Calculated properties

- AsSe2 (C2/m), ultrathin sheet, 2 layers: HSE06+D3 energy of cleavage 0.27 J/m²